phonons alone in r²SCAN, at 300 K predicts that hexagonal CdPbYb in P-62m has an electronic mean free path ℓ at T = 300 K calculated with r²SCAN of 10.4 nm.
PBEsol predicts that Ti3InH in P63/mmc has a formation energy of -0.30 eV per atom.
r²SCAN predicts that hexagonal P4Ru6Sc in P-6m2 has a lowest principal value of ρe-ph at 300 K from the r2SCAN functional of 23.74 micro-ohm cm.
r²SCAN gives rhombohedral LuMgPd2 in R-3m an average volume per atom of 18.1 Å3/atom.
HSE06+D3 predicts that rhombohedral indium selenide bromide (InSeBr) in R3m has a formation energy of -0.77 eV per atom.
r²SCAN predicts that hexagonal AlCaGe in P-6m2 has a total magnetic moment per atom of 0.00 μ_B/atom.
r²SCAN predicts that B2 LuIr in Pm-3m has a theoretical density of 16.43 g/cm3, a decomposition energy ΔEd (compound minus competing phases) of -99 meV/atom, a cohesive energy of 6.74 eV per atom and a density of states at the Fermi level of 0.31 per eV per atom.
PBEsol gives rhombohedral Al5HLi2 in R-3m an electrical resistivity due to phonon scattering at 300 K along the least resistive direction of 6.23 micro-ohm cm, a resistivity anisotropy ρ_max/ρ_min of 7.86, a Ziman resistivity ρe-ph at T = 77 K of 0.88 micro-ohm cm, a phonon-limited (1/ρ)(dρ/dT) at T = 300 K of 0.402 % per K, a Drude scattering time τ at 300 K of 12.3 fs and a PBEsol plasma energy of 6.74 eV.
r²SCAN predicts that orthorhombic Mg2Rh in Pnma has a total magnetic moment per atom of 0.00 μ_B/atom.
r²SCAN predicts that CaBi in P4/mmm has a total magnetic moment per atom of 0.00 μ_B/atom.
r²SCAN gives Sc3MgO in Pm-3m a formation energy of -1.32 eV per atom.
PBEsol, quasi-harmonic to first order predicts that D022 titanium trialuminide in I4/mmm has an average linear thermal expansion coefficient at 300 K (PBEsol) of 11.0 ppm/K, a PBEsol mean coefficient of linear thermal expansion (CLTE) between 300 and 1000 K of 12.1 ppm/K and an average Grüneisen parameter at 300 K (PBEsol) of 1.52. As measured, it has a linear thermal expansion coefficient of 13.5 10⁻⁶/K.